Task: estimate the r²SCAN+rVV10 result for Sr3GeO5 [P4/ncc].
Answer: mass per unit volume 5.09 g/cm^3 and cohesive energy Ec 5.54 eV per atom

Task: estimate the r2SCAN result for Li2Co12Ni7 [P-6].
Answer: mass per unit volume 8.43 g/cm^3, energy relative to competing phases 85 meV per atom, cohesive energy Ec 4.34 eV per atom and N(EF) 0.92 per eV per atom

Q: What does vdW-DF3-opt2 give for Nb4SiS8F3 [R3m]?
A: The mass per unit volume is 3.60 g/cm^3, the energy relative to competing phases is 48 meV per atom and the N(EF) is 0.36 per eV per atom.

Task: estimate the r2SCAN result for Ca6Cu5AgBiP5 [P-62m].
Answer: mass per unit volume 4.78 g/cm^3, energy relative to competing phases 55 meV per atom and cohesive energy Ec 3.89 eV per atom

Q: What does r2SCAN give for Sc3SiC [Cmcm]?
A: The mass per unit volume is 3.36 g/cm^3, the energy relative to competing phases is 50 meV per atom, the cohesive energy Ec is 5.60 eV per atom and the N(EF) is 0.44 per eV per atom.

Experiment gives Zr3N4 (I-43d) a density of 7.15 g/cm³ (cubic (c-Zr3N4)).
Q: What does r2SCAN give for c-trizirconium tetranitride [I-43d]?
A: The mass per unit volume is 7.04 g/cm^3 and the cohesive energy Ec is 6.92 eV per atom.

Experimentally, Ni2Zn3Ge (Fd-3m) has a density of 7.96 g/cm³ (Ni2SiZn3 type, X-ray density, X-ray diffraction).
Q: What does r²SCAN+rVV10 give for Ni2Zn3Ge [Fd-3m]?
A: The mass per unit volume is 8.34 g/cm^3, the energy relative to competing phases is 13 meV per atom, the cohesive energy Ec is 3.38 eV per atom and the N(EF) is 0.31 per eV per atom.

When Nb2S3 (phase not stated) is measured, the density is 5.9 g/cm³ (pycnometry).
Q: What does r2SCAN give for Nb2S3 [P6322]?
A: The mass per unit volume is 5.04 g/cm^3, the energy relative to competing phases is -31 meV per atom and the cohesive energy Ec is 5.69 eV per atom.

As measured, Li3NbS4 (rock salt) has a density of 2.92 g/cm³ (powder, mechanochemically prepared, may contain amorphous phase, gas pycnometry).
Q: What does r²SCAN+rVV10 give for Li3NbS4 [I-43m]?
A: The mass per unit volume is 2.97 g/cm^3, the energy relative to competing phases is -22 meV per atom and the cohesive energy Ec is 4.35 eV per atom.

Task: estimate the r2SCAN result for Sc5Os2O12 [C2/m].
Answer: mass per unit volume 6.15 g/cm^3, energy relative to competing phases 40 meV per atom and cohesive energy Ec 6.58 eV per atom

Q: What does r2SCAN give for NiPt [R-3m]?
A: The mass per unit volume is 15.74 g/cm^3, the energy relative to competing phases is 20 meV per atom, the cohesive energy Ec is 5.28 eV per atom and the N(EF) is 0.61 per eV per atom.

Q: What does r2SCAN give for Y4Mg3Si2 [P2/m]?
A: The mass per unit volume is 3.59 g/cm^3, the energy relative to competing phases is 82 meV per atom, the cohesive energy Ec is 3.86 eV per atom and the N(EF) is 0.53 per eV per atom.

Q: What does r2SCAN give for KZr30Ge6Si2N10Te4 [Amm2]?
A: The mass per unit volume is 6.46 g/cm^3, the energy relative to competing phases is 17 meV per atom, the cohesive energy Ec is 6.22 eV per atom and the N(EF) is 0.39 per eV per atom.

Q: What does r2SCAN give for Li2Mg3W5N10 [Cmcm]?
A: The mass per unit volume is 9.88 g/cm^3, the energy relative to competing phases is -16 meV per atom, the cohesive energy Ec is 5.78 eV per atom and the N(EF) is 0.17 per eV per atom.

Task: estimate the LDA result for Sc2Hf2Zr3NbN8 [Cmmm].
Answer: mass per unit volume 8.66 g/cm^3, energy relative to competing phases 47 meV per atom and N(EF) 0.29 per eV per atom

Q: What does r²SCAN+rVV10 give for alpha-LiSiON?
A: The mass per unit volume is 2.79 g/cm^3 and the cohesive energy Ec is 5.60 eV per atom.

Task: estimate the r²SCAN+rVV10 result for Ag2GeO3 [Cmc21].
Answer: mass per unit volume 6.64 g/cm^3, energy relative to competing phases 61 meV per atom and cohesive energy Ec 4.10 eV per atom

Q: What does r2SCAN give for NaFe4Ge2 [P42/mnm]?
A: The mass per unit volume is 6.16 g/cm^3, the energy relative to competing phases is 168 meV per atom, the cohesive energy Ec is 3.87 eV per atom and the N(EF) is 0.47 per eV per atom.

Q: What does r2SCAN give for Al2CS [I-42d]?
A: The mass per unit volume is 2.67 g/cm^3 and the cohesive energy Ec is 5.16 eV per atom.

Task: estimate the r2SCAN result for YAl4 [Imma].
Answer: mass per unit volume 3.47 g/cm^3, energy relative to competing phases 17 meV per atom, cohesive energy Ec 4.06 eV per atom and N(EF) 0.26 per eV per atom

Task: estimate the r2SCAN result for HfTa2ZnC2 [P63/mmc].
Answer: mass per unit volume 12.71 g/cm^3, energy relative to competing phases 81 meV per atom, cohesive energy Ec 7.14 eV per atom and N(EF) 0.36 per eV per atom

Q: What does r²SCAN+rVV10 give for MgIn2(P2S6)2 [P2]?
A: The mass per unit volume is 3.01 g/cm^3, the energy relative to competing phases is 1 meV per atom and the cohesive energy Ec is 3.67 eV per atom.

Q: What does r2SCAN give for Sr2PdAu [Amm2]?
A: The mass per unit volume is 7.01 g/cm^3, the energy relative to competing phases is -12 meV per atom, the cohesive energy Ec is 3.51 eV per atom and the N(EF) is 0.40 per eV per atom.

Task: estimate the r2SCAN result for Sn6SiO8 [F-43m].
Answer: mass per unit volume 5.19 g/cm^3, energy relative to competing phases 54 meV per atom and cohesive energy Ec 4.80 eV per atom